Task: estimate the r²SCAN result for w-CuBr with a 180° domain wall on (11-20) ((11-20) armchair IDB, ε_xx = ε_yy = +3% with z ∥ c) (remark: not checked against measurements).
Answer: domain wall energy 20.7 mJ/m², Peierls barrier of the domain wall per unit area 42.3 mJ/m² and difference in polarization between the domains on either side of the wall 52.9 μC/cm²

Q: What does ωB97M-V//ωB97X-D3(BJ) give for the gas-phase dissociation SnH2Br⁺ → SnH2⁺ (as loosely held pieces) + Br (remark: not checked against measurements)?
A: The E_diss at 0 K is 2.26 eV.

Q: What does r2SCAN+rVV10 give for the reaction O-H* + SiMe3(NMe2) → O-SiMe3* + HNMe2 (first ligand exchange) on Si(100)-(2×1) with one OH and one H per dimer, all OH on the same side of the dimer row (slab model with a 1.18 nm² lateral cell) (remark: this method missed its lab check on barriers)?
A: The E_a from the adsorbed state is 0.54 eV, the ΔE‡ measured from the infinitely separated reactants is -0.28 eV, the reverse barrier from the adsorbed products is 0.99 eV and the E_a,overall incl. desorption (largest energy increase from any state to a later one) is 0.54 eV.

Q: What does r²SCAN give for interstitial B at the metastable form of the coincidence interface of Al-terminated θ-CuAl2(001) with N-terminated WC-type TaN(0001) (interfacial solute density of one atom per 1.08 nm², 3:15 surface cells in coincidence at 15°, TaN side strained by 0.1% and -3.7%) (remark: not checked against measurements; an idealized interface, with no sites tried inside the TaN; the clean interface may be only metastable; a lower structure may exist)?
A: The interstitial segregation energy from bulk CuAl2 at the lowest-energy segregation site (negative if exothermic) is -0.43 eV.

Q: What does r2SCAN-D4/SMD//B3LYP-D4 give for the aqueous cleavage of the In-O bond of In(OH)2(H2O)-OIn(OH)2(H2O) (a cluster model of In2O3) by two HF (3 further explicit waters, etchant at 1 mol/L, its parts already together, a path on which the metal first binds the new group) (remark: this method missed its lab check; includes the metal's uptake of water; the metal may hold too few waters; forms with a further bridge, which can be much lower, were left out)?
A: The G(reactant complex) − G(separated reactants) at 25 °C is -89.5 kJ/mol, the ΔG at 25 °C from the separated reactants to the first transition state (In–F bond formation with hydrogen transfer) is -72.4 kJ/mol, the Gibbs energy with respect to the infinitely separated reactants of the intermediate with the bond intact and a new group other than water coordinated to the metal at 25 °C is -119.3 kJ/mol, the Gibbs free energy change ΔG on going from the separated reactants to the second TS (In–O scission) at 25 °C is -81.8 kJ/mol and the product-complex free energy at 25 °C, referenced to the free reactants is -96.4 kJ/mol.

Q: What does PBE0-D3(BJ)//ωB97X-D3(BJ) give for the gas-phase dissociative electron attachment e⁻ + PhCOOH → Ph⁻ + HOCO (parent molecule: benzoic acid) (remark: not checked against measurements)?
A: The minimum energy thermochemically required for the reaction at 0 K is 3.63 eV.

Q: What does r2SCAN + Boltzmann transport with a constant relaxation time give for YPdAl [Pnma] (r2SCAN structure, axes b < a < c) (remark: this method missed its lab check on Hall coefficients for a constant mean free path; a component's sign depends on the scattering that is assumed)?
A: The ordinary Hall coefficient R_0 at 295 K in a weak field parallel to a (negative for electron-like carriers) is 1.30 ×10⁻¹⁰ m³/C, the ordinary R_H at 295 K (H ∥ b, low-field limit, negative if electron-like) is -8.43 ×10⁻¹⁰ m³/C, the R_H (ordinary, B → 0, B ∥ c, T = 295 K, negative if electron-like) is 4.50 ×10⁻¹⁰ m³/C and the low-field ordinary Hall constant at 295 K, averaged over field directions (positive if hole-like) is -0.875 ×10⁻¹⁰ m³/C.

Q: What does r²SCAN give for the Σ55 (9-52)[11-2] symmetric tilt grain boundary in bcc Nb?
A: The min. Nb-Nb interatomic distance, d_min is 2.52 Å.

Task: estimate the r2SCAN+rVV10 result for a surface Hf atom (bonded to 6 O, and to F of the adsorbate; 1.6 Å below the adsorbate-free surface's top heavy atom; one of 2 alike) beside intact adsorbed MoF6 on hydroxylated m-HfO2(-111) with terminal and bridging OH coverages of 2.3 and 2.3 nm⁻² (coverage = 0.76/nm2) (remark: partly dissociated, with a bond stretched by over 18%).
Answer: d_min(Hf–O) 2.01 Å, longest Hf–O bond length 2.26 Å and hafnium–fluorine bond distance to the adsorbate 2.08 Å

Q: What does HISS give for Cr on Ga's site in beta-Ga2O3 [C2/m] (on the Ga site with 4 O neighbours at a mean 1.84 Å, net spin 1 μB at charge +2 and 2 μB at charge +1, in a metastable form at charge +1) (remark: such values missed their lab check)?
A: The luminescence band width at 0 K for capture of an electron by the defect with charge +2 is 0.65 eV.

Task: estimate the rev-vdW-DF2 result for the IrAl(110) slab with one Sn atom substituted at the Al site 4.4 Å below its Al/Ir-terminated surface (remark: this method missed its lab check on pure metals).
Answer: substitutional defect formation energy with chemical potentials from solid α-Sn and solid Al 2.85 eV

Q: What does r²SCAN give for wurtzite-type AlN with gadolinium substituted on 41.7% of the cation sites (unstressed, one Al28Gd20N48 SQS, +P to −P along the lowest unconstrained path located, 48 f.u. switched) (remark: not checked against measurements)?
A: The energy barrier for polarization reversal is 28.3 meV per formula unit.

Task: estimate the r²SCAN result for silicon-site chromium (CrSi) in zincblende Si0.5Ge0.5 [F-43m] (ordered alloy, lowest-energy configuration for each charge state) (remark: not checked against measurements).
Answer: V_rel (q = -1, E_F = VBM) 4.5 Å^3, defect relaxation volume in charge state -1 at E_F = E_CBM 7.3 Å^3, lower bound over defect orientations of the formation energy change per unit tensile biaxial strain in the (001) plane, charge -1, Fermi level at VBM -72 meV/%, max. slope of formation energy vs. (001) biaxial tensile strain across orientational variants of the defect, q = -1, E_F = VBM -10 meV/%, lowest slope of formation energy vs. tensile strain among defect orientations, uniaxial stress along [110], charge -1, Fermi level at the valence band maximum -79 meV/% and formation energy change per unit tensile strain under [110] uniaxial stress, highest value over orientations, q = -1, E_F at the valence band maximum 10 meV/%

Q: What does r2SCAN+rVV10 give for tris(dimethylamino)silane adsorbed on a full inhibitor layer of (dimethylamino)trimethylsilane (bound by SiMe3(NMe2) → SiC5H14N* + ½ H2; 1.9 per nm²), less one molecule per cell, on clean Ru(0001) surface (1.57 nm² of surface per supercell) (remark: not checked against measurements)?
A: The energy of molecular adsorption, with negative values meaning bound is -1.61 eV.

Q: What does PBE0-D3(BJ) give for the gas-phase reaction ZnMe(NEtMe) → ZnMe(NHMe) + C2H4?
A: The imaginary frequency of the transition state (absolute value) is 1093 1/cm, the transition-state C-H bond length (bond being broken) is 1.690 Å, the transition-state N-C bond length (bond being broken) is 1.548 Å and the TS N-H bond distance (bond being made) is 1.155 Å.

Q: What does ωB97M-V//ωB97X-D3(BJ) give for the gas-phase dissociative ionization e⁻ + HfMe(NMe2)2 → HfMe(NMe2) + NMe2⁺ + 2 e⁻ (remark: not checked against measurements; the spin-orbit correction may lower a closed shell slightly too much; a ground state's spin is unsure; the ion is taken intact, though it has a lower isomer)?
A: The minimum energy thermochemically required for the reaction at 0 K is 12.60 eV.

Task: estimate the ωB97X-D3(BJ) result for the reactant complex of the gas-phase ligand exchange IrF6 + Al(CH3)2Cl → IrClF5 + Al(CH3)2F (quartet).
Answer: aluminum–fluorine distance for the bond that the reaction forms 1.76 Å and Al–F Mayer BO (bond made in the reaction) 0.70

Q: What does ωB97M-V//PBE0-D3(BJ) give for the gas-phase reaction La(iPrCp)3 + HF → La(iPrCp)2F + iPrCpH (remark: not checked against measurements)?
A: The molar enthalpy of reaction, Δ_rH_m, at 298 K is -8.5 kJ/mol, the Δ_rG (298 K, 1 bar) is -29 kJ/mol, the Δ_rG (500 K, 1 bar) is -44 kJ/mol and the Δ_rG (700 K, 1 bar) is -58 kJ/mol.

Task: estimate the ωB97M-V/SMD//B3LYP-D4 with 12 explicit outer waters and a learned potential's vibrations result for the aqueous conversion of [Y(C3H2O4)(H2O)5]⁺ (capped trigonal prismatic, singlet, ligand bound by 2 carboxyl O) to [Y(C3H2O4)(H2O)8]⁺ (capped square antiprismatic, singlet, ligand bound by 1 carboxyl O) (balanced by liquid water; ligand, in any protonation state: malonate) (remark: not checked against measurements; unsure by about 10 kJ/mol).
Answer: ΔG⦵ at 25 °C 34.0 kJ/mol

Q: What does PBE0-D3(BJ)/SMD//B3LYP-D4 give for the cleavage of the Ge–Ge bond in GeH(OH)2-GeH3 (Ge cluster model) by F⁻ in aqueous solution (3 extra explicit H2O, [etchant] = 1 M, associative pathway) (remark: this method missed its lab check; ωB97M-V's barriers for Ge and SiGe are far above those from measured etch rates)?
A: The ΔG‡ at 25 °C (maximum rise in G from the reactants or any prior minimum) is 116.6 kJ/mol and the log10 of the per-bond transition state theory rate in s⁻¹ at 25 °C in 1 M etchant is -7.6.

Q: What does harmonic transition-state theory on r2SCAN+rVV10//rev-vdW-DF2 give for the reaction CH3NC(CH3)NCH* + O* → CH3NC(CH3)NC* + OH* on the Ir(111) surface (remark: the same calculation in rev-vdW-DF2 missed its lab check on barriers)?
A: The log10 k_fwd (s⁻¹ per site, unit coverages) at 200 °C is -3.1, the log10 k_fwd (s⁻¹ per site, unit coverages) at 300 °C is -0.2, the log10 k_fwd (s⁻¹ per site, unit coverages) at 400 °C is 1.8 and the 300 °C reverse rate constant per site at unit coverages, log10(k/s⁻¹) is 0.9.

Q: What does rev-vdW-DF2 give for CH3CH(CH3)N adsorbate on NiSi2(111), Si-terminated?
A: The total net Bader charge summed over the adsorbate atoms is -1.25 e, the work function shift on adsorption at 1 adsorbate per 1.15 nm² is -0.47 eV and the maximum harmonic vibrational wavenumber of the adsorbate is 3011 1/cm.

Task: estimate the r2SCAN+rVV10 result for TiBr4 on an initially clean (110) surface of RuAl (coverage 1.00 per nm², reacted: split into TiBr3 (on Al and Ru) and Br (on Ru), 1 Br-Ti bond opened) (remark: this method missed its lab check; other products may be lower).
Answer: E_ads for reactive adsorption from the gas phase (negative if exothermic) -4.02 eV

Q: What does GGA-PBEsol give for N substituting for O in a stack of amorphous SiO2 sandwiched between TaN(001) electrodes, with 4.0 nm⁻² of excess O (mixed Si/Ta site (1 Si, 1 Ta), 2.3 Å from the electrode's outermost plane at interface 1, 8.0×10¹³ cm⁻²) (remark: one site in one model)?
A: The ΔN_Bader of the electrode due to the defect (positive for electrons gained) is -0.21 and the Bader charge on N is -1.60 e.

Q: What does r2SCAN+rVV10 with HSE06 band edges give for Sb on Al's site in In3AlAs4 [P-43m] (an ordered alloy, in the growth that favours it most, with chemical potentials relative to the elements of -0.02 eV for Sb and -1.22 eV for Al) (remark: not checked against measurements)?
A: The ΔE_f(q = +2) with the Fermi energy at the VBM is -0.06 eV, the ΔE_f(q = +1) with the Fermi energy at the VBM is 0.52 eV, the ΔE_f(q = 0) with the Fermi energy at the VBM is 1.50 eV, the ΔE_f(q = -1) with the Fermi energy at the VBM is 3.23 eV and the formation energy ΔE_f with the Fermi level at the center of the bandgap is 0.97 eV.

Q: What does optB88-vdW//rev-vdW-DF2 give for Hf(NH2)Cl3(ad) → Hf(HCl)(NH)Cl2(ad) on HfN(100) (Hf/N-terminated) (remark: this method puts whole depositions too far uphill; the program warned about an electronic state)?
A: The Δ_rE for separately adsorbed species is 2.89 eV.

Task: estimate the ωB97X-D3(BJ) result for the product complex of the gas-phase silylation Ni(acac)2 + SiH4 → Ni(SiH3)(acac) + Hacac (triplet; Hacac: acetylacetone (enol), acac: acetylacetonate).
Answer: total Hirshfeld charge of the reactant 1 fragment 0.08 e and net spin population on the first reactant fragment 1.80

Task: estimate the scalar-relativistic Hartree-Fock result for an isolated system of one neutral neon atom and one neutral calcium atom (lowest electronic state found, relative to the separated-atom limit) (remark: not checked against measurements).
Answer: potential energy of interaction with the atoms 0.4 Å apart 949.5 eV, potential energy of interaction with the atoms 0.45 Å apart 709.9 eV, potential energy of interaction with the atoms 0.5 Å apart 523.4 eV, potential energy of interaction with the atoms 0.6 Å apart 291.1 eV, potential energy of interaction with the atoms 0.7 Å apart 172.2 eV and potential energy of interaction with the atoms 0.8 Å apart 108.6 eV

Task: estimate the TASK on r2SCAN geometries result for InGaZnO4:Ti (R3m, 25% substitution on the In site, [Ti] = 3.1×10²¹ cm⁻³) (host crystal with unmixed Ga and Zn layers at its undoped r2SCAN lattice constants, regularly spaced neutral dopants, without spin-orbit effects) (remark: not checked against measurements; dopant states pin the Fermi level, so the carrier count is an estimate).
Answer: doped-to-undoped conduction band velocity ratio at the filling level for one electron per dopant, corrected for supercell band folding 0.87, Bloch character of the unfolded conduction band at the filling level for one electron per dopant atom 78 %, contribution of titanium orbitals to the conduction band at the hypothetical Fermi surface for one electron per dopant 13 % and projected weight of the undoped conduction band on the atom to be replaced, at the level one electron per dopant would reach 5.8 %

Q: What does HSE06 on r2SCAN+rVV10 geometries give for scandium-doped zinc blende GaN, 33.3 at.% on the cation sublattice (cell and ions relaxed to zero stress, single Ga32Sc16N48 SQS cell) (remark: not checked against measurements)?
A: The energy relative to the wurtzite-type (B4) structure is 62.4 meV per formula unit.

Q: What does r2SCAN+rVV10 give for cobalt in an interstitial position (Co_i) in wurtzite CdS [P6_3mc] (remark: a lower state may be missing)?
A: The unpaired electron count at charge +2 is 3, the unpaired electron count at charge +1 is 2, the on-site magnetic moment of Co in the +2 charge state, integrated over the PAW sphere is 2.36 μB and the on-site magnetic moment of Co in the +1 charge state, integrated over the PAW sphere is 1.87 μB.

Q: What does r2SCAN on r2SCAN+rVV10 geometries give for the adsorbed product of the step O-H* + SiMe2(NMe2)2 → O-SiMe2(NMe2)* + HNMe2 on a-SiO2 with OH coverage of 4.1 nm⁻² (coverage = 0.69/nm2) (remark: one small patch, and a learned potential made the glass; the surface is metastable, as it has a lower form; the product may have lower forms)?
A: The change in the vacuum energy level from the adsorbate-free to the adsorbate-covered surface is -0.40 eV.